First-principles data

| formula | symmetry | case | functional | remark | result |
|---|---|---|---|---|---|
| Au | Fm-3m, #225 | C interstitial | RPBE + defect scattering theory | - | residual resistivity per atomic percent in the dilute limit 8.75 μΩ cm per at.% |
| Al<sub>3</sub>Ti intermetallic | I4/mmm, #139 | Si-for-Al substitution, Al site, Wyckoff position 4d, Al3Ti-type (D0_22) | r2SCAN + defect scattering theory | not checked against measurements | Δρ<sub>0</sub>,avg/c in the dilute limit 1.30 μΩ cm per at.%; Δρ<sub>0</sub>,a/c in the dilute limit 1.19 μΩ cm per at.%; residual resistivity increase per at.% of defects along [001], dilute limit 1.52 μΩ cm per at.% |
| TiSi2 | Cmcm | W on Ti's site | r2SCAN + defect scattering theory | not checked against measurements | Δρ<sub>0</sub>,avg/c in the dilute limit 24.3 μΩ cm per at.%; Δρ<sub>0</sub>,a/c in the dilute limit 14.0 μΩ cm per at.%; b-axis residual resistivity per atomic percent in the dilute limit 44.9 μΩ cm per at.%; residual resistivity increase per at.% of defects along [001], dilute limit 13.9 μΩ cm per at.% |
| AuAl intermetallic | P2<sub>1</sub>/m, #11 | Au vacancy, Au(2e) site, first neighbor Al at 2.59 Å, monoclinic β = 92° | r2SCAN + defect scattering theory | not checked against measurements | Δρ<sub>0</sub>,avg/c in the dilute limit 8.20 μΩ cm per at.%; Δρ<sub>0</sub>,a/c in the dilute limit 12.3 μΩ cm per at.%; b-axis residual resistivity per atomic percent in the dilute limit 7.59 μΩ cm per at.%; residual resistivity increase per at.% of defects along [001], dilute limit 4.66 μΩ cm per at.% |
| Al<sub>3</sub>Ta intermetallic | I4/mmm, #139 | substitutional Cl (Cl_Ta) in the off-centre configuration, TiAl3 prototype, Pearson symbol tI8 | LAK + defect scattering theory | not checked against measurements; only the initial slope, as a whole at.% may add far less; spin-orbit coupling would change it | Δρ<sub>0</sub>,avg/c in the dilute limit 97.6 μΩ cm per at.% |
| Mo<sub>3</sub>Si (molybdenum silicide) | Pm-3n, #223 | P-for-Si substitution | LAK + defect scattering theory | not checked against measurements | residual resistivity per atomic percent in the dilute limit 0.455 μΩ cm per at.% |
| LiAl intermetallic | Fd-3m, #227 | C interstitial | r2SCAN + defect scattering theory | not checked against measurements | residual resistivity per atomic percent in the dilute limit 174 μΩ cm per at.% |
| LuSi (lutetium silicide) | Cmcm, #63 | substitutional Cl (Cl_Si) in the off-centre configuration | PBEsol + defect scattering theory | not checked against measurements | Δρ<sub>0</sub>,avg/c in the dilute limit 31.8 μΩ cm per at.% |